When HfNb2MoC4 (space group C2/m) is calculated with LDA, the electronic DOS in a window of about ±0.2 eV centered on the Fermi energy is 0.407 states/eV per atom.
When Ba2AuCuP2 (space group P-6m2) (at 6 GPa) is calculated with PBEsol+D3, the electronic DOS in a window of about ±0.2 eV centered on the Fermi energy is 0.174 states/eV per atom.
We ran r2SCAN on Cs2NaVI6 (space group #164) (shear strain of +1.5% between the [1-100] and [0001] directions) (remark: doubtful: the run may have ended in a false, metastable or unconverged electronic or spin state) and found that its electronic DOS in a window of about ±0.2 eV centered on the Fermi energy is 0.545 states/eV per atom and its spin polarisation near the Fermi level is 99.96 %.
When Hf2ZrVMn2Si4 (space group #8) (+0.8% axial strain in the [010] direction) is calculated with PBEsol (remark: doubtful: the average over energy may be far from the value at the Fermi level itself, and can even change the other way), the electronic DOS in a window of about ±0.2 eV centered on the Fermi energy is 0.731 states/eV per atom.
When antiperovskite Y3SnC is calculated with LDA, the electronic DOS in a window of about ±0.2 eV centered on the Fermi energy is 0.441 states/eV per atom.
We ran optB88-vdW on Ta7Ni (space group I4/mmm) and found that its electronic DOS in a window of about ±0.2 eV centered on the Fermi energy is 0.750 states/eV per atom.
When Co5Al (space group #189) ((0001) biaxial strain, ε = -2%) is calculated with MS-PBEl, the electronic DOS in a window of about ±0.2 eV centered on the Fermi energy is 0.840 states/eV per atom, the spin polarisation near the Fermi level is -53.96 % and the largest on-site spin moment is 1.626 μB.
When Au5Zn4Ge (space group #123) is calculated with mBEEF, the electronic DOS in a window of about ±0.2 eV centered on the Fermi energy is 0.221 states/eV per atom.
We ran LDA on Ta3W2Nb3 (space group #44) (under an applied pressure of 8 GPa) and found that its electronic DOS in a window of about ±0.2 eV centered on the Fermi energy is 1.010 states/eV per atom.
When LaCrC2 (space group Amm2) (at 4 GPa) is calculated with PBEsol (remark: doubtful: the average over energy may be far from the value at the Fermi level itself, and can even change the other way), the electronic DOS in a window of about ±0.2 eV centered on the Fermi energy is 0.393 states/eV per atom.
We ran LDA on Ir3Si2 (space group #164) ((0001) biaxial strain, ε = +2%) and found that its electronic DOS in a window of about ±0.2 eV centered on the Fermi energy is 0.204 states/eV per atom, its E(ε) − E(0) is 12.40 meV per atom and its average in-plane stress (tensile positive) is 7.312 GPa.
We ran PBEsol on WSi (space group P213) (+4.5% uniaxial strain along [111]) and found that its electronic DOS in a window of about ±0.2 eV centered on the Fermi energy is 0.611 states/eV per atom, its E(ε) − E(0) is 29.41 meV per atom and its σ (uniaxial, tension positive) is 14.43 GPa.
When Zr4ZnC2Bi (space group #187) ((10-10) biaxial strain, ε = +1%) is calculated with PBEsol, the electronic DOS in a window of about ±0.2 eV centered on the Fermi energy is 0.585 states/eV per atom, the E(ε) − E(0) is 1.720 meV per atom and the average in-plane stress (tensile positive) is 1.940 GPa.
We ran PBEsol on rocksalt titanium carbide (space group #225) (+1% axial strain in the [110] direction) and found that its electronic DOS in a window of about ±0.2 eV centered on the Fermi energy is 0.151 states/eV per atom, its Fermi velocity averaged over the Fermi surface is 5.502 10⁵ m/s, its E(ε) − E(0) is 1.287 meV per atom and its σ (uniaxial, tension positive) is 4.284 GPa.
When PbSiGe6 (space group #82) (-2.25% equibiaxial strain in (110), other strain components zero) is calculated with PBEsol, the electronic DOS in a window of about ±0.2 eV centered on the Fermi energy is 0.027 states/eV per atom, the E(ε) − E(0) is 12.71 meV per atom and the average in-plane stress (tensile positive) is -3.859 GPa.
When Co6SiSb (space group #123) is calculated with PBEsol, the electronic DOS in a window of about ±0.2 eV centered on the Fermi energy is 1.414 states/eV per atom, the spin polarisation near the Fermi level is -34.01 % and the largest on-site spin moment is 0.588 μB.